Crystal  Symmetry  System  measured  Method  Remark  Result
VZn3  Pm-3m  (111) surface, 8.7 Å film  -  WC  -  electron work function 4.40 eV
ZrFePdSi2  I-4m2  (100) surface, 7.7 Å film  -  DFT (PBE)  doubtful  mean nearest-neighbour distance 2.403 Å; slab thickness between the outermost nuclei 6.301 Å; closest atom–atom distance 2.247 Å
trigonal Ga$_7$InSe$_8$  #156  neutral In on the Ga site (site 7 of 7), periodic cell with 48 atoms  -  PBE+D3(BJ)  -  average outward relaxation of the first-neighbor shell around the defect 0.139 Å; maximum host-atom displacement Δr$_{max}$ 0.140 Å
alpha-quartz silicon dioxide(0001) surface  #154  7.4 Å thick  SiO2 (amorphous): ionisation energy 9.4 eV  DFT (PBE)  -  valence band maximum below the vacuum level 8.44 eV
trigonal Al$_2$GaP$_3$  #156  neutral P on the Ga site, periodic cell with 24 atoms  -  HSE06 hybrid DFT  -  calculated largest energy gap near the Fermi level 0.805 eV; calculated ε(lowest unoccupied) − ε(highest occupied) 0.000 eV
WGeSi  Cmcm  (001) surface, 11.5 Å film  -  DFT-LDA  -  electron work function 4.61 eV
trigonal Pb$_3$S$_2$Se  #164  -  -  MACE-MPA-0 (machine-learned potential)  -  B$_0$ 47 GPa
wurtzite ZnS  P63mc  (11-20) surface, 5.7 Å film  ZnS (cubic, F-43m): electron affinity 3.9 eV (298 K)  HSE06@PBE  -  E$_{vac}$ − E$_{CBM}$ 3.05 eV